AlIn4ScN6 (C2), neutral Al-on-In antisite defect (Al_In) (site 4 of 4), 36-atom cell, μi = μi(pure element) / HSE06 (remark: doubtful: it includes the strain energy of another functional's geometry) / defect formation enthalpy ΔHf -2.75 eV
Mg2SiO4 (Fddd), (001) surface plane, 10.8 Å thick / r2SCAN / EA 3.03 eV